DFT results

one K atom on free-standing monolayer 1T-HfSe2 with two Se vacancies, one in each face and as close as they can be by HSE06+rVV10 on r²SCAN+rVV10 geometries (remark: not checked against measurements; the empty opening is metastable) → barrier to pass through the sheet from where it lands 2.32 eV
ZrO2 (P4_2/nmc), Al_Zr center by r2SCAN (remark: this charge state isn't settled) → Bader charge of the Al atom (defect charge +3) 2.59 e, Bader charge of the Al atom (defect charge +2) 2.59 e, Bader charge of the Al atom (defect charge +1) 2.59 e, Bader charge of the Al atom (defect charge -1) 2.58 e
beryllium–thallium neutral-atom pair in isolation, lowest electronic state found, relative to the separated-atom limit by scalar-relativistic ωB97M-V (remark: not checked against measurements) → interaction energy (0.15 Å apart) 9333.9 eV, interaction energy (0.2 Å apart) 5186.6 eV, interaction energy (0.25 Å apart) 3212.7 eV, interaction energy (0.3 Å apart) 2126.1 eV, interaction energy (0.35 Å apart) 1455.7 eV, interaction energy (0.4 Å apart) 1023.7 eV
pristine (111) facet of Au, ordered monolayer of the carboxylic acid C19H38O2 (R-COOH → RCOO* + ½ H2, R = octadecyl), molecular coverage 5.49 nm⁻², 2 per periodic cell by rev-vdW-DF2 (remark: this kind of calculation missed its lab check; such changes were mostly too negative; without the herringbone reconstruction) → change in work function on coating -1.03 eV
freestanding (001)-oriented brookite (Pbca) TiO2 film 6 cation layers thick, indexing cell: 9.2 × 5.4 × 5.1 Å, adsorbate: O (as peroxide), coverage per face: 2 O per 50 Å² cell by r²SCAN+rVV10 (remark: not checked against measurements; the k-mesh can miss a band edge) → electron affinity (from the bulk band edge, face with the higher vacuum level) 5.02 eV, electron affinity (from the bulk band edge, face with the lower vacuum level) 4.94 eV
amorphous In-Zn-O with In:Zn = 1:2, O atom (bonded to 4 Zn; 3.45 Å from the defect) at interstitial H (charge -1; as H on metal; nearest metals Zn at 1.7 Å, Zn at 1.8 Å, In at 2.1 Å, Zn at 3.1 Å and Zn at 3.7 Å) by r2SCAN (remark: such values missed their lab check; a learned potential made the glass; usually not the lowest form at this charge) → quadrupole coupling C_Q of ¹⁷O 2.65 MHz, field-gradient asymmetry η 0.10
gas-phase reaction Ir(iPr-amd)(cod) + NH3 → Ir(NH2)(cod) + HiPr-amd, cod: 1,5-cyclooctadiene, iPr-amd: N,N'-diisopropylacetamidinato by PBE0-D3(BJ) (remark: not checked against measurements; a species has a lower, rearranged form) → reaction enthalpy at 298 K 153.0 kJ/mol, reaction entropy at 298 K and 1 bar 71 J/(mol K)
clean (111) surface of copper, reaction Ru(EtCp)2 → C14H17Ru* + H* (by C-H scission; Ru(EtCp)2 = bis(ethylcyclopentadienyl)ruthenium) at a full inhibitor layer of acetylacetone (enol) (bound by Hacac → C5H7O2* + ½ H2; 2.7 per nm²), 1.48 nm² of surface per supercell by rev-vdW-DF2//r²SCAN+rVV10 (remark: not checked against measurements; an unconfirmed saddle; the inhibitors move aside, over an unknown barrier) → transition-state energy (relative to the separated reactants) 1.38 eV, activation barrier (from the adsorbed state) 1.99 eV, shift of the transition-state energy by the inhibitor (inhibited less uninhibited surface, each at its best site) 1.04 eV
an O vacancy in amorphous Ga-Zn oxide (Ga:Zn = 5:1), 174-atom sample no. 4 by HSE06 + transition-state theory with r²SCAN prefactors (remark: a learned potential made the glass; not checked against measurements) → log10 of the defect's diffusivity in cm²/s (at 100 °C, Fermi level at the conduction band minimum, with trapping at charge 0) -38.0, log10 of the defect's diffusivity in cm²/s (at 200 °C, Fermi level at the conduction band minimum, with trapping at charge 0) -29.9, log10 of the defect's diffusivity in cm²/s (at 300 °C, Fermi level at the conduction band minimum, with trapping at charge 0) -24.6, log10 of the defect's diffusivity in cm²/s (at 400 °C, Fermi level at the conduction band minimum, with trapping at charge 0) -20.9
H/4H-SiC(0001) (1 ML, Si on-top sites), band of the bend of SiH bonded to three C (6 modes per cell) at the reacting site after the step Si-H* + SiMe3(NMe2) → Si-SiMe3* + HNMe2, computational cell 1.0 nm² in area by PBEsol (remark: the product may have lower forms; less sure, as it couples to atoms that were held) → harmonic wavenumber (intensity-weighted mean) 741 cm-1
oxygen-doped wurtzite AlN (6.25% of the anion sites) with 2.08% compensating cation vacancies, (0001) film at +2% biaxial strain, Al47N45O3 cell, single domain by LDA (remark: not checked against measurements) → elastic constant C11 345 GPa, elastic constant C12 111 GPa, elastic constant C13 109 GPa, elastic constant C33 290 GPa, elastic constant C44 118 GPa
pristine rhodium (111) substrate, C atom (in C8H10O2Ru; bonded to 2 H, C and Ru; one of 2 alike) of the adsorbed product of the step Ru(dmbd)(CO)3 → Ru(dmbd)(CO)2* + CO* (dmbd = 2,3-dimethylbutadiene), 1.01 nm⁻² coverage by r²SCAN on r²SCAN+rVV10 geometries (remark: the product may have lower forms) → Bader charge of C (ground state) -0.11 e, range of the initial-state C 1s shifts over the like atoms (highest less lowest) 0.08 eV
Cu2O(100) with 5.6 bridging OH per nm² (a model of copper's native oxide), reaction O-H* + Mo(cht)(CO)3 → O-Mo(CO)3(cht·H)* (Mo(cht)(CO)3 = tricarbonyl(cycloheptatriene)molybdenum), 1.43 nm² cell, gas at 10 Pa by transition-state theory on HSE06-D3(BJ)//r²SCAN+rVV10 (remark: r2SCAN+rVV10 missed its lab check on sticking probabilities; a higher saddle may lie on the way; with estimated vibrations) → Arrhenius activation energy of the reaction from the adsorbed state (250 °C) 0.87 eV, log10 of the rate constant of the reaction from the adsorbed state in s⁻¹ (250 °C) 3.4, log10 of the reverse rate constant in s⁻¹ (250 °C) 9.7, log10 of the forward rate per site in s⁻¹, ignoring the reverse reaction (250 °C) -1.1
InGaZnO4 (P2/m), Zn_Ga-Sn_In, Ga and Zn ordered in rows, charge +1, spin 1/2, on the In site with 6 O at a mean 2.19 Å, about Cs symmetry, nucleus: In with 6 O at 2.15 to 2.25 Å, 3.14 Å from the atom with the most spin by r²SCAN on HSE06 geometries (remark: the isotropic part lacks core polarization) → isotropic ¹¹⁵In hyperfine coupling a -19.0 MHz, axial ¹¹⁵In hyperfine coupling b (A∥ = a + 2b) -0.36 MHz
dissociative ionization of gas-phase SiS2 by electron impact to give SiS⁺ + S + 2e⁻ by PBE0-D3(BJ)//ωB97X-D3(BJ) (remark: not checked against measurements) → thermochemical threshold energy at 0 K 13.84 eV
clean (110) surface of tungsten, reaction Hf(NMe2)4 → C8H23HfN4* + H* (by C-H scission; Hf(NMe2)4 = tetrakis(dimethylamido)hafnium) at a full inhibitor layer of pyrrole (bound by pyrrole → C4H4N* + ½ H2; 4.7 per nm²), less one molecule per cell,, 1.48 nm² of surface per supercell by optB88-vdW//r²SCAN+rVV10 (remark: not checked against measurements) → transition-state energy (relative to the separated reactants) -0.45 eV, activation barrier (from the adsorbed state) 0.87 eV, shift of the transition-state energy by the inhibitor (inhibited less uninhibited surface, each at its best site) 2.48 eV, reaction energy (from the separated reactants to the adsorbed products) -0.67 eV